formula & symmetry & case & method & remark & result \\
\hline
gas-phase reaction Al(CH3CH(CH2)CH3)Cl2 → AlCl2 + CH3CH(CH2)CH3 & - & - & rev-vdW-DF2//PBE0-D3(BJ) & not checked against measurements & reaction enthalpy at 298 K 310.1 kJ/mol \\
the gas-phase dissociative ionization e⁻ + La(OH) → La + OH⁺ + 2 e⁻ & - & - & B2GP-PLYP-D3(BJ)//ωB97X-D3(BJ) & not checked against measurements; spin-contaminated; an atom's spin-orbit lowering may be too small & thermochemical threshold energy at 0 K 18.33 eV \\
Mo & Im-3m & Ru on Mo's site at the top of the slip by 1/2[1-11] on (110) & r²SCAN & - & Bader charge of Ru (on the site nearest the fault plane) -0.84 e; distance from Ru to its nearest atom (on the site nearest the fault plane) 2.636 Å; Bader charge of Ru (far from the fault) -0.86 e; distance from Ru to its nearest atom (far from the fault) 2.743 Å; relaxation volume (far from the fault) -1.9 Å³ \\
holes self-trapped as a peroxide in the +2 charge state in amorphous indium gallium oxide (In:Ga atomic ratio 1:2) & - & residing within a few Å of an O atom with states at the top of the valence band, original first shell: Ga at 1.85, 1.89 and 1.92 Å & DD-PBE0 & a learned potential made the glass; not checked against measurements, and a related check on crystals missed; one site in one model & transition level below conduction band (+2/0) 2.20 eV; transition level above valence band (+2/0) 1.80 eV \\
gas-phase dissociation HfCl(OEt)⁺ → HfCl + OEt⁺ (rearranged) & - & - & ωB97M-V//ωB97X-D3(BJ) & not checked against measurements & dissociation energy at 0 K 4.70 eV \\
the reaction Ru(EtCp)2* + O* → Ru(EtCp)* + cyclo[C(CH2CH3)(O)CHCHCHCH]* on Ru(10-15) & - & - & RPBE//rev-vdW-DF2 & this method puts whole depositions too far uphill & reaction energy (each species adsorbed separately) -1.09 eV \\
Si$_4$O$_5$N$_2$ layer on the (001) surface of silicon & - & O atom (bonded to 2 Si at 1.63 to 1.64 Å with an angle of 147°; 2.7 Å from the defect's centre; 2.7 Å into the amorphous Si4O5N2 from the interface) at a Si dangling bond (backed by three Si, a model of the Pb1 centre) with added OH (charge 0; 0.1 Å into the amorphous Si4O5N2 from the interface) in a stack & PBEsol ΔSCF on HSE06 geometries & atoms' shifts narrowly missed their lab check; one small model of the interface & core-level O 1s binding-energy shift (relative to the mean line inside the amorphous Si4O5N2 without the defect) 0.08 eV; initial-state part of the O 1s shift (relative to the mean line inside the amorphous Si4O5N2 without the defect) 0.26 eV; final-state (screening) part of the O 1s shift (relative to the mean line inside the amorphous Si4O5N2 without the defect) -0.18 eV \\
4H-silicon carbide & No. 186 & silicon self-interstitial, 4H polytype, charge 0, Cs symmetry, local vibrational mode: the 3rd highest of 4 found about its light atoms, mostly of atoms other than the defect's Si, in a phonon gap & r²SCAN & its lab check passed, but had no case like this; further local modes may be missing & isotope shift of the harmonic wavenumber (³⁰Si in place of ²⁸Si at the defect's Si) -2.1 cm-1 \\
hafnium oxide & No. 14 & baddeleyite phase, a < b < c, β = 100°, under hydrostatic tensile stress & r²SCAN & - & distance between the Hf-O neighbours that the load stretches most (at 0% mean linear strain) 2.231 Å; distance between the Hf-O neighbours that the load stretches most (at 0.8% mean linear strain) 2.270 Å; distance between the Hf-O neighbours that the load stretches most (at 1.4% mean linear strain) 2.301 Å; distance between the Hf-O neighbours that the load stretches most (at 1.7% mean linear strain) 2.321 Å; distance between the Hf-O neighbours that the load stretches most (at 2% mean linear strain) 2.341 Å; distance between the Hf-O neighbours that the load stretches most (at 2.5% mean linear strain) 2.393 Å \\
reaction Al(Cp)* → Al* + (Cp)* on Al-terminated RuAl(100) & - & - & r²SCAN+rVV10//rev-vdW-DF2 & this method puts whole depositions too far uphill & reaction energy (each species adsorbed separately) -0.15 eV \\
Si–C bond scission by water in the low-k SiOCH cluster model SiF$_3$–CH$_3$ under aqueous conditions & - & 2 additional explicit water molecules, pure water, associative pathway, not the lowest one found & r²SCAN-D4/SMD//B3LYP-D4 & this method missed its lab check & Gibbs energy barrier at 25 °C (largest rise from the reactants or any minimum reached first) 142.3 kJ/mol \\
pristine Cu(111) & - & ordered monolayer of the carboxylic acid C13H23F3O2 (R-COOH → RCOO* + ½ H2, R = 12,12,12-trifluorododecyl) & optB88-vdW on rev-vdW-DF2 geometries & this kind of calculation missed its lab check & packing density with the lowest energy per molecule (out of 3.04, 3.64 and 4.55) 4.55 molecules/nm² \\
(CH$_3$)$_3$CN(ads) → CH$_3$C(CH$_2$)(CH$_3$)N(ads) + H(ads) on hexagonal MoSi$_2$(10$\bar{1}$1) (Si termination) & - & - & harmonic transition-state theory on RPBE//rev-vdW-DF2 & the surface itself rearranges & log10 of the forward rate constant in s⁻¹ (200 °C) -7.6; log10 of the forward rate constant in s⁻¹ (300 °C) -4.1; log10 of the forward rate constant in s⁻¹ (400 °C) -1.7; log10 of the backward rate constant in s⁻¹ (300 °C, per site at unit coverages) -1.1 \\
a-Si$_3$N$_4$ slab terminated by NH$_2$ (4.3 nm⁻²) and NH (4.3 nm⁻²) & - & 1,3-dimethylimidazol-2-ylidene adsorbed, supercell area 1.16 nm², p$_{gas}$ = 10 Pa & transition-state theory on rev-vdW-DF2//r²SCAN+rVV10 & not checked against measurements; one patch of a glass that a learned potential made; the slab has a lower form & log10 of the equilibrium fractional coverage by the intact molecule, ignoring reactions (250 °C) -4.5 \\
As vacancy near the interface of Al$_2$O$_3$ on cation-terminated In$_{0.5}$Ga$_{0.5}$As(001) & - & (2 Ga, 2 In)-coordinated site in In$_{0.5}$Ga$_{0.5}$As, d = 4.8 Å from interface 2, lower cation-terminated (001) face in contact with Al$_2$O$_3$ & HSE06 & one site in one model; one charge is only metastable; this method missed its lab check & transition level above valence band of amorphous Al2O3 (+2/+1) 1.43 eV; transition level below conduction band of amorphous Al2O3 (+2/+1) 4.01 eV; transition level above valence band of In0.5Ga0.5As (+1/0) 0.76 eV; transition level below conduction band of In0.5Ga0.5As (+1/0) -0.24 eV; transition level above valence band of amorphous Al2O3 (+1/0) 2.66 eV; transition level below conduction band of amorphous Al2O3 (+1/0) 2.78 eV \\
OH- and H-covered (10$\bar{1}$0) face of GaN (one OH on each topmost gallium, one H on each topmost nitrogen) & - & etch step *Ga + *OH + HF(g) + HF(g) → *Ga-F + HF(g) + H2O(g) (HF turning OH into H2O, with a second HF as the proton's relay), simulation cell of 0.99 nm² & r²SCAN+rVV10 & the saddle covers only a later part of the step & zero-point correction to the activation barrier (from the start of the path) 0.01 eV; zero-point correction to the transition-state energy (relative to the separated reactants) 0.15 eV \\
OH-terminated α-cristobalite SiO$_2$(101), 4.9 single SiOH/nm² & - & reaction O-SiH2(NHtBu)* + H2O + H2O → O-SiH2(OH)* + tBuNH2 + H2O (co-reactant's ligand exchange; following O-H* + SiH2(NHtBu)2 → O-SiH2(NHtBu)* + tBuNH2; the grafted Si is bonded to one O of the surface), A = 1.63 nm² per surface cell & r²SCAN+rVV10 & - & zero-point correction to the activation barrier (from the adsorbed state) 0.02 eV; zero-point correction to the transition-state energy (relative to the separated reactants) 0.24 eV; zero-point correction to the co-adsorption energy of both molecules before reaction 0.21 eV; zero-point correction to the reaction energy (from the separated reactants to the separated products) 0.12 eV \\
O vacancy in a stack of amorphous HfO2 and amorphous SiO2 between TiN(001) electrodes with 1.7 more O per nm² & - & 6.5 Å from the electrode's outer plane at interface 1 (with the amorphous HfO2), in the amorphous HfO2, at a site bonded to 3 Hf, 8.6×10¹³ per cm² & HSE06 & one site in one model; not checked against measurements & formation energy at the electrode's Fermi level (against O2 molecules) 6.65 eV; scavenging energy to move this site's O into the electrode (negative if favourable) (between the electrode's inner atoms) 8.29 eV; scavenging energy to move this site's O into the electrode (negative if favourable) (in a vacancy of N that the electrode already has) 2.67 eV; energy to move this site's O to the nearer interface (negative if favourable) 2.15 eV \\
gas-phase reaction GeMe3(Me-amd) → GeMe2(Me-amd) + Me & - & Me-amd: N,N'-dimethylacetamidinato & PBE0-D3(BJ) & - & bond dissociation enthalpy at 298 K 323.9 kJ/mol; reaction entropy at 298 K and 1 bar 172 J/(mol K) \\
gaseous NEt & - & name: ethylnitrene & CCSD(T)//ωB97X-D3(BJ) & not checked against measurements; spin-contaminated & vertical electron affinity 0.01 eV; anion vertical detachment energy 0.21 eV \\
gas-phase reaction Al(CH3CH(CH2)CH3)2Cl → AlCl + CH3CH(CH3)CH2CH2CH(CH3)CH3 & - & - & rev-vdW-DF2//PBE0-D3(BJ) & not checked against measurements & reaction enthalpy at 298 K 77.2 kJ/mol \\
β-Ga2O3 & C2/m & Sc on Ga's site, octahedral Ga site, neutral, 1e20 defects/cm³, averaged over directions & PBEsol (partly with r²SCAN force constants) + T-matrix and Boltzmann transport & the same calculation in r2SCAN missed its lab check & lattice thermal conductivity at 200 K 27.3 W/(m K); lattice thermal conductivity at 400 K 11.9 W/(m K); lattice thermal conductivity at 600 K 7.72 W/(m K) \\
rutile TiO2 with 2 Al for Ti and 1 O vacancy in 16 formula units & - & lowest arrangement found, (110) film clamped to the lattice of MoO2, space group P1, the ideal rutile cell's axes a ≤ b & PBEsol & not checked against measurements; the rutile cell can't hold a distortion that may lower it; functionals disagree on whether it's polar; for one orientation of the dopants; undoped rutile TiO2 comes out much too soft; includes local shifts around the defects & mean polar displacement of Ti along a 0.033 Å; mean polar displacement of Ti along b 0.038 Å; mean polar displacement of Ti along c 0.018 Å \\
an isolated pair of neutral Lu and Hf atoms & - & lowest electronic state found, classical scattering by the repulsive part of the potential, Hf striking Lu at rest, by laboratory energy & scalar-relativistic r²SCAN & not checked against measurements & nuclear stopping cross section (at 202 eV) 508 eV Å²; nuclear stopping cross section (at 606 eV) 1020 eV Å²; nuclear stopping cross section (at 2020 eV) 2080 eV Å²; nuclear stopping cross section (at 6060 eV) 3720 eV Å² \\